DFT results

AlCl4 adsorbed on Al-terminated Ni2Al3(10-11) | r²SCAN+rVV10//rev-vdW-DF2 (remark: the same calculation in rev-vdW-DF2 missed its lab check; some starts fell apart, so it may be short-lived) | formation energy relative to Al(s), HCl(g) and H2(g): -7.19 eV
cyclo[CH(SiI2)CHCHCHCH] adsorbed on Si/Ti-terminated C54-TiSi2(131) (axes a < b < c) | optB88-vdW//rev-vdW-DF2 (remark: the same calculation in rev-vdW-DF2 missed its lab check; some starts fell apart, so it may be short-lived) | energy of formation from HI(g), SiH4(g), CH4(g) and H2(g): 1.36 eV
interstitial H near the interface of SiO2 with Al0.25Ga0.75N of either polarity, 1.5 Å into the amorphous SiO2 from interface 1, the metal face, (0001), of Al0.25Ga0.75N against SiO2, bonded to 1 O at charge +1, bonded to 1 Ga at charge -1, Fermi level at the VBM of Al0.25Ga0.75N, against H2 molecules | HISS (remark: one site in one model; the H stays a proton, with its electrons on the stack's own atoms; not checked against measurements) | defect formation energy in charge state 0: 0.86 eV
Me-amd adsorbed on Al/Ru-terminated RuAl(110), Me-amd: N,N'-dimethylacetamidinate | r²SCAN+rVV10//rev-vdW-DF2 (remark: the same calculation in rev-vdW-DF2 missed its lab check; the slab's lower magnetic state isn't used) | energy of formation from CH4(g), NH3(g) and H2(g): 3.30 eV